Simulation summary

Formula  Space group  Case  Functional  Remark  Result
amorphous Ga-Zn-O with Ga:Zn = 1:1  -  O atom (of a hydroxyl; neighbours Zn at 1.91 Å (which has 4 O), Zn at 1.99 Å (4 O), Ga at 2.35 Å (5 O); H at 0.993 Å; 0.99 Å from the defect) at interstitial H (charge +1; as a hydroxyl; nearest metals Zn at 2.2 Å, Zn at 2.5 Å, Ga at 2.7 Å, Zn at 2.7 Å and Ga at 2.8 Å)  HSE06 on r2SCAN geometries  such values missed their lab check; a learned potential made the glass; includes a lasting rearrangement of the glass; the sign means little, as η is near 1  C_Q (e²qQ/h) of ¹⁷O -4.37 MHz; EFG asymmetry parameter η 0.91
diamond-cubic Ge  -  C at a substitutional site complexed with Ga at a substitutional site, at the measured lattice, charge -1, atom: Ga with 1 C at 2.09 Å and 3 Ge at 2.49 Å, part of the defect  HSE06 ΔSCF on r2SCAN geometries  such values missed their lab check, which had only other elements; one k-point can split like atoms by about 0.3 eV  Ga 2p XPS chemical shift vs. Ga on the Ge site (q = -1) 0.28 eV
wurtzite BeO alloyed with Zn at 41.7% of the cation sites  -  fully relaxed, one Be₂₈Zn₂₀O₄₈ SQS, uniform switching through the layered hexagonal (P6_3/mmc) structure  HSE06 on r2SCAN+rVV10 geometries  -  theoretical band gap (at the transition state) 4.62 eV
α-cristobalite SiO₂(101) with a single-silanol surface concentration of 4.9 × 10¹⁴ cm⁻²  -  reaction O-SiMe(NMe2)2* + H2O → O-SiMe(NMe2)(OH)* + HNMe2 (co-reactant's ligand exchange; following O-H* + SiMe(NMe2)3 → O-SiMe(NMe2)2* + HNMe2; the grafted Si is bonded to one O of the surface), simulation cell of area 1.63 nm²  HSE06-D3(BJ)//r2SCAN+rVV10 with a CCSD(T) cluster correction  r2SCAN+rVV10 missed its lab check on barriers; a higher saddle may lie on the way  activation energy from the adsorbed state 0.99 eV; transition-state energy relative to the separated reactants 0.27 eV; reverse barrier from an intermediate 0.09 eV
solid C7H20BNOSi (SMILES [BH3-][N+]1([Si](C)(C)C)CCOCC1)  -  molecular solid, P21/c, 4 f.u. per primitive cell  r2SCAN-D4//rev-vdW-DF2  the same calculation in rev-vdW-DF2 missed its lab check on differences between like compounds; melting and decomposition are ignored  vapour pressure at 25 °C expressed as log₁₀(p/Pa) 0.0; vapour pressure at 75 °C expressed as log₁₀(p/Pa) 2.3; vapour pressure at 125 °C expressed as log₁₀(p/Pa) 4.0; vapour pressure at 175 °C expressed as log₁₀(p/Pa) 5.3; equilibrium sublimation temperature at p = 1 Torr 344 K
CuZn(110) surface  Pm3̄m  Cu site 0.18 Å under the highest surface atom, optimized 1×1 slab, 16.5 Å thick, cut between layers with spacing d = 2.06 Å, Cu + Zn termination at both top and bottom  r2SCAN  -  out-of-plane displacement Δz from the bulk site (positive outward) -0.07 Å; displacement parallel to the surface from the ideal bulk site 0.00 Å; partial charge from Bader analysis -0.20 e; minimum Cu-Zn distance 2.492 Å
bare Mo(110) substrate  -  ordered monolayer of the carboxylic acid C12H25NO2 (R-COOH → RCOO* + ½ H2, R = 11-aminoundecyl), areal density 4.09 nm⁻², 2-molecule supercell  BEEF-vdW on rev-vdW-DF2 geometries  this kind of calculation missed its lab check; such changes were mostly too negative; a carboxylate has bent over, and binds through its carbon too  ΔWF upon coating -1.59 eV
zinc-blende GaP  F4̄3m  Zr substituting for Ga, charge -1, spin 1, about Td symmetry, nucleus: P with 4 Ga at 2.35 to 2.37 Å, 4.53 Å from the atom with the most spin, mean of 12 alike  DD-PBE0 on HSE06 geometries  a mean over unlike nuclei or directions; the isotropic part lacks core polarization  ³¹P isotropic hyperfine interaction a_iso -1.44 MHz; ³¹P anisotropic hyperfine coupling constant b (A∥ = a + 2b) 0.59 MHz
reaction SiHCl₃* → SiHCl₂* + Cl* on Ni/Si-terminated NiSi(111) precovered with 1.9 (EtCp) per nm²  -  A = 1.54 nm²  optB88-vdW//rev-vdW-DF2  not checked against measurements  reaction energy relative to isolated adsorbed species, without coadsorbate interactions -1.49 eV
SiH3(NMe2) adsorbed on AlN(10-10), with one F on each top Al and one H on each top N  -  intact molecule, surface coverage 1.08 nm^-2  r2SCAN+rVV10  not checked against measurements  adsorption energy (negative if bound) -0.53 eV
the reaction iPr-amd* → CH3CH(CH3)NCCH3* + CH3CH(CH3)N* on Al-terminated Ni2Al3(10-11)  -  iPr-amd: N,N'-diisopropylacetamidinate  RPBE//rev-vdW-DF2  -  activation barrier relative to the adsorbed reactant 0.93 eV
tin-doped InP (F-43m) with a dopant concentration of 6.1×10²⁰ atoms/cm³ (3.12% of the phosphorus replaced)  -  periodically repeated neutral impurity, at the pure host's r2SCAN+rVV10 lattice constants, SOC not included  LAK on r2SCAN geometries  not checked against measurements; its carriers are neither clearly free nor bound; the valence band edge is ill-defined  change in energy with doping of the lowest level split from the top of the valence band, for minority spin -0.281 eV; spectral weight of the lowest minority-spin level formed by the splitting of the top of the valence band 46 %; energy of the second-lowest minority-spin VBM-derived level relative to the undoped VBM 0.421 eV; spectral weight of the second-lowest minority-spin level derived from the valence-band edge 52 %
Si₃Ti₅  P6₃/mcm  interstitial Os (Osᵢ) diffusion  PBEsol on r2SCAN geometries  not checked against measurements; a lower, disordered structure isn't counted  E_m along [001] 0.09 eV; activation energy for migration in three dimensions 2.99 eV; dissolution energy of Os at the rate-limiting saddle point (reference: bulk osmium) 1.91 eV
a free-standing (101) film of 6 cation layers cut from anatase (I41/amd) TiO2  -  2×1 cell, bare, doped with 1 Al for Ti and 1 F for O per 39 Å² cell, dopants in the second cation layer  r2SCAN on r2SCAN+rVV10 geometries  not checked against measurements  solution energy (taking up corundum and HF and giving off rutile TiO2 and H2O) -0.443 eV per Al; ΔE_vac(doped) − ΔE_vac(undoped) with ΔE_vac taken as dopant-side face minus far face 0.07 eV
bare rutile GeO₂(110)  -  ordered monolayer of the amine C18H39N (R-NH2 → RNH2*, R = octadecyl), areal density 4.2 nm⁻², 3-molecule supercell  rev-vdW-DF2  this kind of calculation missed its lab check; sensitive to the slab's thickness; such tilts were far too large; not every molecule is bonded to the surface  average tail tilt angle from the surface normal 42.3 degrees
amorphous Ga-Zn-O with Ga:Zn = 5:1  -  Ga atom (bonded to 4 O; 3.30 Å from the defect) at interstitial H (charge -1; as H on metal; nearest metals Ga at 1.6 Å, Ga at 2.3 Å, Ga at 2.8 Å, Ga at 2.9 Å and Zn at 3.0 Å)  LAK on r2SCAN geometries  such values missed their lab check; a learned potential made the glass; usually not the lowest form at this charge  C_Q(⁷¹Ga) -14.2 MHz
aqueous-phase scission of the germanium–silicon bond in GeH(SiH₃)₂-SiH₃ (a molecular model for SiGe) by the NH₂O⁻ ion  -  3 extra explicit H2O, [etchant] = 1 M, direct, adduct-free alternative to the lowest pathway found  ωB97M-V/C-PCM//B3LYP-D4  this method missed its lab check; ωB97M-V's barriers for Ge and SiGe are far above those from measured etch rates  activation free energy at 25 °C (largest rise from the reactants or any earlier minimum) 139.4 kJ mol⁻¹
clean TiN(100) after substituting O for N at 11.2 nm⁻²  -  recoil ejection of Ti from the surface, single trajectory, Ti bonded to 5 O atoms of the slab and 0.88 Å lower than the highest atom, given 5.955 eV of kinetic energy along the outward normal, 0.71 nm² supercell, T = 0 K  r2SCAN molecular dynamics  -  upward displacement of the Ti atom at 10.56 fs 0.50 Å; upward displacement of the Ti atom at 22.78 fs 1.04 Å; upward displacement of the Ti atom at 36.54 fs 1.57 Å; upward displacement of the Ti atom at 49.93 fs 2.01 Å; upward displacement of the Ti atom at 69.58 fs 2.55 Å; upward displacement of the Ti atom at 92.04 fs 3.05 Å
gas-phase proton-transfer reaction Al(C₂H₅)₃ + PH₃ → Al(C₂H₅)₂(PH₂) + C₂H₆  -  -  transition-state theory with Eckart tunneling on ωB97M-V//ωB97X-D3(BJ)  this method missed its lab check on rates  log10 rate constant (cm3 molecule-1 s-1, 100 °C, high-P limit) -25.1; log10 rate constant (cm3 molecule-1 s-1, 200 °C, high-P limit) -22.7; log10 rate constant (cm3 molecule-1 s-1, 300 °C, high-P limit) -21.1; log10 rate constant (cm3 molecule-1 s-1, 400 °C, high-P limit) -19.9
C-site vacancy close to the SiO₂/4H-SiC interface, model 3 with SiO₂ on both polar faces  -  in 4H-SiC at a depth of 1.2 Å from its Si-face (0001) interface with SiO₂ (no. 1), 4 Si in the site's first shell  HSE06  one site in one model; this method missed its lab check  Fermi level above the 4H-SiC VBM at which charge states 0 and -1 have equal formation energy 2.79 eV; depth of the 0/-1 charge transition level below the conduction band edge of 4H-SiC 0.35 eV; Fermi level above the amorphous SiO₂ VBM at which charge states 0 and -1 have equal formation energy 5.29 eV; E_c − E(0/-1), amorphous SiO₂ 2.18 eV
HfO₄Zr  Pc  Sc substituting for Hf complexed with a H interstitial, M_tot = 0 μ_B at q = 0, M_tot = 1 μ_B at q = -1  r2SCAN  one charge is never the lowest (negative U); one charge would lose its carrier to a band; the host also self-traps holes; such values missed their lab check  emission FWHM at 0 K for hole capture in charge state -1 0.63 eV
Si₂H₆ on the Si-terminated tetragonal MoSi₂(112) surface at an initial F coverage of 14.5 atoms/nm²  -  A = 1.24 nm²  rev-vdW-DF2  the surface itself rearranges; the layer rearranges into a lower form than its reference; may include a further rebuilding of the surface  net Bader charge of the adsorbate 0.11 e; ΔWF on adsorption -0.36 eV; highest-frequency harmonic mode of the adsorbate 2197 cm-1
Zr  P6₃/mmc  interstitial Zn (Znᵢ) diffusion  PBEsol on r2SCAN geometries  not checked against measurements; a lower path may be missing; activation energies built on it missed their lab check  activation energy for migration in three dimensions 0.21 eV
Si₃N₄/Si(111) interface  -  N atom (bonded to 1 H at 1.01 Å and 2 Si at 1.68 to 1.72 Å; 3.2 Å from the defect's centre; 5.0 Å into the amorphous Si3N4 from the other interface) at an N vacancy (charge +1; 4.2 Å into the amorphous Si3N4 from the interface) in a stack  HSE06 ΔSCF  atoms' shifts narrowly missed their lab check; one small model of the interface; atoms move off their sites  E_B − ⟨E_B⟩ for N 1s (average taken inside the amorphous Si₃N₄ without the defect) 0.51 eV